We ran r²SCAN on the calcium copper oxide CaCuO3 in Pm-3m (remark: the magnetic order is undecided) and found that its largest atomic magnetic moment is 0.08 μ_B, its magnetization is 0.05 T, its unsigned degree of spin polarisation at EF is 22 % and its energy by which FM order is favored over the best competing order is 1 meV per magnetic atom.